DFT results

Within HSE06 on r2SCAN geometries, an O atom (neighbours Zn at 1.90 Å (which has 3 O), In at 2.05 Å (5 O), In at 2.23 Å (6 O); 2.97 Å from the defect) at an O vacancy (charge +1; the missing O was bonded to 1 Ga and 3 Zn; nearest metals Zn at 1.8 Å, Zn at 1.9 Å, Zn at 2.6 Å, Ga at 3.0 Å and In at 3.4 Å) in InGaZnO4 (amorphous) (remark: a learned potential made the glass; this form is never the stable one in HSE06) is found to have a l = 0 component of the spin population in the atom's PAW augmentation sphere of 0.006 electrons and a p-electron spin moment of the atom within its PAW sphere of 0.077 electrons.